Calculated properties

the first intermediate in the aqueous cleavage of the Ti-O bond of Ti(OH)3-OSi(OH)3 (a cluster model of a silicate of Ti) by HF, 3 further explicit waters, etchant at 1 mol/L, a path on which the metal first binds the new group; at this point: with the bond whole and a new group other than water on the metal; ωB97M-V/SMD//B3LYP-D4; Ti–F Wiberg index for the newly created bond: 0.66